Computed values

Within DFT-PBEsol, ordered Zr$_{0.5}$Ti$_{0.5}$Si$_{0.5}$Ge$_{0.5}$ (Pm, no. 6) is found to have a volume of 16.5 Å³/atom.
Within PET-MAD-S 1.6 (machine-learned potential), GaH$_{2}$Te$_{2}$Y (Pmm2, no. 25) is found to have a volume of 20.4 Å³/atom.
Co$_{3}$Pt$_{2}$ (C2/m, no. 12) was studied in EAM (force field), where its volume equals 12.5 Å³/atom.
Within DFT-PBEsol, La2TiRuO6 (P4/mmm) (at 6 GPa) is found to have a volume of 11.7 Å³/atom.